First-principles data

According to r²SCAN-L, tetragonal CeNi2P2 in I4/mmm, no. 139 has a D(E) averaged from about 0.2 eV below to about 0.2 eV above E_F of 1.064 states/eV per atom.